Simulation summary

| crystal | symmetry | method | total magnetic moment per atom [μB/atom] |
|---|---|---|---|
| K2AuSb | Cmcm | DFT (PBE) | 0.0 |